Simulation summary

r²SCAN run on SrPt5Ge2 [Immm] finished: calculated bandgap energy = 0.00 eV
r²SCAN run on Hf₂N₉Sc₈ [P1̄] finished: heat of formation = -2.07 eV per atom